Fe1 O2 Pt1, (11-20) surface slab, about 8 Å thick (on the ordered crystal's own axes), with Ni for the outermost Fe / vdW-DF2 / density of states N(E) averaged over approximately E_F ± 0.2 eV 0.825 states/eV per atom / spin polarisation of the electronic states near the Fermi level -39.01 % / maximum site-projected spin moment 1.246 Bohr magnetons
Ni1 Pt5 (P-62m) / DFT-HSE06 / density of states N(E) averaged over approximately E_F ± 0.2 eV 0.695 states/eV per atom / spin polarisation of the electronic states near the Fermi level -57.63 % / maximum site-projected spin moment 1.224 Bohr magnetons
HfIrAl2 (Cmcm), (010) surface, 9.6 Å film / DFT-HSE06 / density of states N(E) averaged over approximately E_F ± 0.2 eV 0.335 states/eV per atom
Al2 C2 Ta3 Zr1 (11-20) (P3m1), 4.7 Å film / DFT-r2SCAN / density of states N(E) averaged over approximately E_F ± 0.2 eV 0.556 states/eV per atom
Cu2 Li1 P2 Y1 (10-10) (P-3m1), 6.8 Å film / BEEF-vdW / density of states N(E) averaged over approximately E_F ± 0.2 eV 0.153 states/eV per atom
Ag1 Al2 Ni1 (110) (P4/mmm), 10.2 Å film / TM (remark: doubtful) / density of states N(E) averaged over approximately E_F ± 0.2 eV 0.341 states/eV per atom
Al1 Co3 Ti2 (100) (Cmmm), 8.2 Å film / DFT-r2SCAN (remark: doubtful) / density of states N(E) averaged over approximately E_F ± 0.2 eV 0.481 states/eV per atom / spin polarisation of the electronic states near the Fermi level -1.88 % / maximum site-projected spin moment 1.296 Bohr magnetons
As2 Au4 Ba1, (100) surface slab, about 12 Å thick (on the ordered crystal's own axes), with Ag for the outermost Au / BEEF-vdW / density of states N(E) averaged over approximately E_F ± 0.2 eV 0.231 states/eV per atom
Cr3 V1 W2 (101) (P4/mmm), 11.2 Å film / r²SCAN+rVV10 / density of states N(E) averaged over approximately E_F ± 0.2 eV 0.742 states/eV per atom
Au1 Zn5 (010) (P2_1/m), 12.0 Å film / HSEsol (remark: doubtful) / density of states N(E) averaged over approximately E_F ± 0.2 eV 0.224 states/eV per atom
Mo1 Ti2 (001) (I4/mmm), 18.9 Å film / DFT-PBEsol / density of states N(E) averaged over approximately E_F ± 0.2 eV 1.615 states/eV per atom
HfTa5W6 (Immm), (001) surface, 6.8 Å film / GAM / density of states N(E) averaged over approximately E_F ± 0.2 eV 1.119 states/eV per atom
Au1 Pd2 Zn1 (110) (Fm-3m), 8.8 Å film / DFT-r2SCAN / density of states N(E) averaged over approximately E_F ± 0.2 eV 0.241 states/eV per atom
Rh2 Y2 Zn1 (C2/c) / r²SCAN+SOC / density of states N(E) averaged over approximately E_F ± 0.2 eV 0.495 states/eV per atom
Ba1 P1 Ru1 (P4/nmm) / HSEsol+SOC / density of states N(E) averaged over approximately E_F ± 0.2 eV 0.454 states/eV per atom
Hf4SbAs2P (P-6m2), (11-20) surface, 9.4 Å film / r²SCAN+rVV10 / density of states N(E) averaged over approximately E_F ± 0.2 eV 0.514 states/eV per atom
Hf3 Se4 (110) (C2/m), 13.7 Å film / DFT-r2SCAN / density of states N(E) averaged over approximately E_F ± 0.2 eV 0.459 states/eV per atom
Ag1 Ga2 Rh2 (100) (P4/mbm), 7.1 Å film / r²SCAN+D3(BJ)-ATM / density of states N(E) averaged over approximately E_F ± 0.2 eV 0.493 states/eV per atom
Hf1 N3 Nb1 Ti1 (11-20) (P3m1), 4.6 Å film / DFT-r2SCAN / density of states N(E) averaged over approximately E_F ± 0.2 eV 0.549 states/eV per atom
Ba2 Ga1 Sn6 (110) (Fm-3m), 7.2 Å film / optB88-vdW (remark: doubtful) / density of states N(E) averaged over approximately E_F ± 0.2 eV 0.554 states/eV per atom
Co3 Ti1 (10-10) (P6_3/mmc), 10.9 Å film / r²SCAN+rVV10 (remark: doubtful) / density of states N(E) averaged over approximately E_F ± 0.2 eV 0.892 states/eV per atom / spin polarisation of the electronic states near the Fermi level -59.74 % / maximum site-projected spin moment 1.793 Bohr magnetons
Zr3B4 (Immm), (100) surface, 8.0 Å film / HSEsol / density of states N(E) averaged over approximately E_F ± 0.2 eV 0.325 states/eV per atom
Ge4 Pd1 Pt2 (11-20) (R-3m), 4.0 Å film / MS-PBEl / density of states N(E) averaged over approximately E_F ± 0.2 eV 0.598 states/eV per atom
Ga1 Mg1 Sc1 (10-10) (P-62m), 12.0 Å film / DFT-PBEsol / density of states N(E) averaged over approximately E_F ± 0.2 eV 0.725 states/eV per atom
Bi1 P1 Sc2 (11-20) (R-3m), 7.6 Å film / r²SCAN+SOC / density of states N(E) averaged over approximately E_F ± 0.2 eV 0.358 states/eV per atom
Fe1 Ru1 Sc1 Zr1 (110) (F-43m), 4.5 Å film / DFT-PBEsol / density of states N(E) averaged over approximately E_F ± 0.2 eV 1.579 states/eV per atom / spin polarisation of the electronic states near the Fermi level -48.84 % / maximum site-projected spin moment 1.939 Bohr magnetons
Cl1 H1 Lu1 (R-3m), two-dimensional crystal, 1 layer / rVV10 / density of states N(E) averaged over approximately E_F ± 0.2 eV 0.146 states/eV per atom
Ag1 Cu1 La1 Y1 (110) (P4mm), 5.0 Å film / DFT-PBEsol / density of states N(E) averaged over approximately E_F ± 0.2 eV 1.340 states/eV per atom
Fe1 In4 Ir5 (P4/mmm) / DFT-r2SCAN / density of states N(E) averaged over approximately E_F ± 0.2 eV 0.365 states/eV per atom / spin polarisation of the electronic states near the Fermi level -23.41 % / Voigt–Reuss–Hill shear modulus 68.81 GPa / Young's modulus (Voigt–Reuss–Hill average) 185.7 GPa / C11 306.4 GPa / C12 119.1 GPa
Bi2 Hf1 P2 Ti3 (11-20) (P3m1), 3.7 Å film / BEEF-vdW / density of states N(E) averaged over approximately E_F ± 0.2 eV 0.785 states/eV per atom
Ag3Te (I4/mmm), (100) surface, 6.4 Å film / DFT-PBEsol / density of states N(E) averaged over approximately E_F ± 0.2 eV 0.231 states/eV per atom
Ni1 Pd5 (110) (P4/mmm), 3.8 Å film / DFT-PBEsol (remark: doubtful) / density of states N(E) averaged over approximately E_F ± 0.2 eV 1.784 states/eV per atom / spin polarisation of the electronic states near the Fermi level -33.26 %